We ran HSE06 on r2SCAN+rVV10 geometries on an unsupported 8-cation-layer (100) slab cleaved from ferroelectric o-Hf0.5Zr0.5O2 (Pca21) (polar axis: c, cation order: alternating Hf/Zr planes, in-plane lattice: relaxed, areas: as cut, adsorbates: none, face labels: by as-cut polarization) (remark: not checked against measurements; the film left that phase as it relaxed, and what it became depends on the search; the k-mesh can miss a band edge) and found that its ionization potential E_vac − E_VBM at the positively polarized surface is 9.10 eV, its ionization potential (IP) of the negative polar face is 9.10 eV, its EA of the positively polarized surface is 3.50 eV, its electron affinity (EA) on the face with negative polarisation charge is 3.50 eV and its computed bandgap energy (counting any surface states) is 5.60 eV. We ran one-shot HSE06 on r2SCAN+rVV10 orbitals and geometries on an unsupported 6-cation-layer (100) slab cleaved from ferroelectric o-ZrO2 (Pca21) (polar axis along c, 1 NH3 adsorbed on each surface per 26 Å² cell) (remark: this method missed its lab check; sensitive to the arrangement of H; the k-mesh can miss a band edge) and found that its bulk-referenced ionization potential (average of the two surfaces) is 7.44 eV. We ran one-shot HSE06 on r2SCAN+rVV10 orbitals and geometries on an unsupported 8-cation-layer (101) slab cleaved from ferroelectric o-HfO2 (Pca21) ([001] polar axis, 1 N per 36 Å² cell replacing O on the positive side, each paired with one H⁺ added to the negative side) (remark: not checked against measurements; sensitive to the arrangement of H; the k-mesh can miss a band edge) and found that its ionization potential E_vac − E_VBM at the positively polarized surface is 7.11 eV, its ionization potential (IP) of the negative polar face is 6.35 eV, its EA of the positively polarized surface is 2.14 eV, its electron affinity (EA) on the face with negative polarisation charge is 1.38 eV and its computed bandgap energy (counting any surface states) is 4.97 eV. We ran HSE06 on r2SCAN+rVV10 geometries on a freestanding (100)-oriented film of θ-phase Al2O3 (C2/m, 6 cation layers thick) (orientation given in the axes of a 11.8 × 2.9 × 5.6 Å cell, both faces clean) (remark: this method missed its lab check; the k-mesh can miss a band edge) and found that its bulk-referenced ionization potential (average of the two surfaces) is 7.81 eV.